First-principles data

- Mo(110) with adsorbed CH$_{2}$CH(O)CHCH: rev-vdW-DF2 minimum adsorbate–surface C–Mo distance 2.21 angstrom, minimum adsorbate–surface O–Mo distance 2.09 angstrom, length of the longest C-C bond within the adsorbed species 1.58 angstrom, d_C–O of the adsorbed species 1.44 angstrom